DFT results

At the PBEsol on HSE06 geometries level, an O vacancy (charge 0; 1.7 Å into the amorphous SiO2 from the interface; nearest its centre are Si at 1.5 Å, Si at 1.6 Å and O at 2.5 Å) in a stack of SiO2 on 4H-SiC(11-20) (remark: atoms' shifts narrowly missed their lab check; one small model of the interface) shows a defect-induced Si 2p BE shift in the initial-state approximation (one atom, 1.5 Å from the defect center) of -0.16 eV, a defect-induced Si 2p BE shift in the initial-state approximation (one atom, 1.6 Å from the defect center) of -0.16 eV, an initial-state contribution to the defect-induced O 1s binding-energy shift ΔEB, averaged over 2 atoms 2.5 Å from the defect center (algebraically lower of 2 distinct shifts at that distance) of 0.03 eV, a defect-induced O 1s core-level binding energy shift (initial-state approximation, single atom at 2.5 Å from the defect centre, higher-valued of 2 groups there) of 0.07 eV, a defect-induced C 1s BE shift in the initial-state approximation (one atom, 2.7 Å from the defect center) of -0.01 eV and a defect-induced Si 2p BE shift in the initial-state approximation (one atom, 2.9 Å from the defect center) of -0.04 eV.

At the PBEsol on HSE06 geometries level, a Si dangling bond (backed by three O) with added Cl (charge 0; 5.7 Å into the amorphous SiO2 from the interface; nearest its centre are Cl at 1.0 Å, Si at 1.0 Å and O at 2.1 Å) in a stack of nitrided SiO2/Si(001) (remark: atoms' shifts narrowly missed their lab check; one small model of the interface) shows a defect-induced Si 2p BE shift in the initial-state approximation (one atom, 3.8 Å from the defect center) of -0.10 eV, a defect-induced O 1s BE shift in the initial-state approximation (one atom, 3.8 Å from the defect center) of 0.03 eV and a defect-induced O 1s BE shift in the initial-state approximation (one atom, 4.1 Å from the defect center) of 0.07 eV.

According to PBEsol on HSE06 geometries, an O vacancy with added Cl (charge +1; 0.4 Å into the amorphous SiO2 from the interface; nearest its centre are Cl at 0.0 Å, Si at 2.1 Å and In at 2.6 Å) in a stack of amorphous SiO2 on an amorphous InGaZnO4 substrate (structural model 2) (remark: atoms' shifts narrowly missed their lab check; one small model of the interface; includes a wider rearrangement of the stack) has a defect-induced Si 2p BE shift in the initial-state approximation (one atom, 2.1 Å from the defect center) of 0.87 eV, a defect-induced In 3d BE shift in the initial-state approximation (one atom, 2.6 Å from the defect center) of 0.66 eV, a defect-induced chemical shift of the oxygen 1s binding energy (initial state, one atom, lower-valued of 2 environments at 2.9 Å from the defect centre) of -0.91 eV, a defect-induced O 1s core-level binding energy shift (initial-state approximation, single atom at 2.9 Å from the defect centre, higher-valued of 2 groups there) of 0.37 eV, a defect-induced chemical shift of the oxygen 1s binding energy (initial state, one atom, lower-valued of 2 environments at 3.0 Å from the defect centre) of 0.56 eV and a defect-induced O 1s core-level binding energy shift (initial-state approximation, single atom at 3.0 Å from the defect centre, higher-valued of 2 groups there) of 0.79 eV.

According to PBEsol on HSE06 geometries, an O vacancy (charge 0; 5.5 Å into the amorphous SiO2 from the interface; nearest its centre are Si at 1.3 Å, Si at 1.4 Å and O at 2.2 Å) in a stack of SiO2/GaN(1-100) (remark: atoms' shifts narrowly missed their lab check; one small model of the interface) has a defect-induced Si 2p BE shift in the initial-state approximation (one atom, 1.3 Å from the defect center) of -0.01 eV, a defect-induced Si 2p BE shift in the initial-state approximation (one atom, 1.4 Å from the defect center) of 0.00 eV, a defect-induced O 1s BE shift in the initial-state approximation (one atom, 2.2 Å from the defect center) of 0.20 eV, a defect-induced O 1s BE shift in the initial-state approximation (one atom, 2.3 Å from the defect center) of 0.07 eV, a change in O 1s binding energy on introducing the defect (initial-state model, 2-atom average at 2.4 Å from the defect centre) of 0.07 eV and a defect-induced O 1s BE shift in the initial-state approximation (one atom, 2.5 Å from the defect center) of 0.05 eV.

At the PBEsol on HSE06 geometries level, a Si dangling bond (backed by two Si and one O) with added F (charge 0; 0.2 Å into the amorphous SiO2 from the Si/SiO2 interface at the channel's upper face; nearest its centre are F at 0.8 Å, Si at 0.8 Å and O at 2.0 Å) in a stack of HfO2/nitrided SiO2 bilayer on a (001)-oriented silicon substrate (remark: atoms' shifts narrowly missed their lab check; one small model of the interface) shows a change in Si 2p binding energy on introducing the defect (initial-state model, 2-atom average at 4.3 Å from the defect centre) of 0.03 eV, a defect-induced O 1s BE shift in the initial-state approximation (one atom, 4.3 Å from the defect center) of -0.01 eV and a defect-induced Si 2p BE shift in the initial-state approximation (one atom, 4.5 Å from the defect center) of -0.04 eV.

At the PBEsol on HSE06 geometries level, interstitial H (charge -1; 2.8 Å into the amorphous SiO2 from the Si/SiO2 interface at the channel's upper face; nearest its centre are H at 0.0 Å, Si at 1.4 Å and O at 2.1 Å) in a stack of film of ZrO2 on SiO2-covered Si(001) (remark: atoms' shifts narrowly missed their lab check; one small model of the interface; atoms move off their sites) shows a defect-induced chemical shift of the silicon 2p binding energy (initial state, one atom, lower-valued of 2 environments at 3.0 Å from the defect centre) of -1.28 eV, a defect-induced Si 2p core-level binding energy shift (initial-state approximation, single atom at 3.0 Å from the defect centre, higher-valued of 2 groups there) of -0.28 eV, a defect-induced O 1s BE shift in the initial-state approximation (one atom, 3.0 Å from the defect center) of -0.35 eV, a defect-induced O 1s BE shift in the initial-state approximation (one atom, 3.1 Å from the defect center) of -0.06 eV, a defect-induced O 1s BE shift in the initial-state approximation (one atom, 3.2 Å from the defect center) of -0.08 eV and a defect-induced Si 2p BE shift in the initial-state approximation (one atom, 3.3 Å from the defect center) of -0.04 eV.

At the PBEsol on HSE06 geometries level, an N vacancy with added Cl (charge +2; 1.9 Å into the amorphous SiO2 from the interface; nearest its centre are Cl at 0.0 Å, Si at 2.1 Å and Si at 2.2 Å) in a stack of SiO2/Si3N4 (remark: atoms' shifts narrowly missed their lab check; one small model of the interface; atoms move off their sites) shows a defect-induced Si 2p BE shift in the initial-state approximation (one atom, 3.4 Å from the defect center) of 1.33 eV, a defect-induced O 1s BE shift in the initial-state approximation (one atom, 3.4 Å from the defect center) of 0.99 eV, a defect-induced Si 2p BE shift in the initial-state approximation (one atom, 3.5 Å from the defect center) of 1.14 eV and a defect-induced Si 2p BE shift in the initial-state approximation (one atom, 3.6 Å from the defect center) of 1.46 eV.

At the PBEsol on HSE06 geometries level, a Si vacancy with added 3 H (charge -1; 3.2 Å into the Si0.75Ge0.25 from the Si0.75Ge0.25/SiO2 interface at the channel's upper face; nearest its centre are H at 1.0 Å, H at 1.1 Å and H at 1.2 Å) in a stack of HfO2/SiO2 on Si0.75Ge0.25(001) strained to Si (remark: atoms' shifts narrowly missed their lab check; one small model of the interface; the alloy is an ordered stand-in) shows a defect-induced chemical shift of the silicon 2p binding energy (initial state, one atom, lower-valued of 2 environments at 3.9 Å from the defect centre) of -0.36 eV, a defect-induced Si 2p core-level binding energy shift (initial-state approximation, single atom at 3.9 Å from the defect centre, higher-valued of 2 groups there) of -0.29 eV, a defect-induced chemical shift of the silicon 2p binding energy (initial state, one atom, lower-valued of 2 environments at 4.0 Å from the defect centre) of -0.48 eV, a defect-induced initial-state Si 2p binding-energy shift averaged over 2 atoms 4.0 Å from the defect center (higher-valued of 2 site types at that distance) of -0.27 eV, a change in Si 2p binding energy on introducing the defect (initial-state model, 2-atom average at 4.1 Å from the defect centre) of -0.31 eV and a defect-induced Ge 2p BE shift in the initial-state approximation (one atom, 4.4 Å from the defect center) of -0.30 eV.